Calculations on PdPtZn10 [C2/m] with PET-OMat-S (machine-learned potential) yield a volume of 14.6 Å³ per atom.
With HSE, we obtain for rhombohedral Ba2Cd3Ge [R-3m] a formation energy of -0.34 eV per atom.
With HSE06+D3, we obtain for Ga2TeS [P-3m1] (+2.25% shear strain between [1-100] and [0001]) a calculated band gap of 1.51 eV.
With LAK, we obtain for ScAgCuAl [F-43m] a density of states within about 0.2 eV of the Fermi level of 0.366 states/eV per atom and a mean Fermi velocity of 5.964 10⁵ m/s.